Compound; Case; Method; Work function [eV]; lab value
fcc nickel; (100) slab; r²SCAN; 5.0; work function 4.9 eV ((100) face)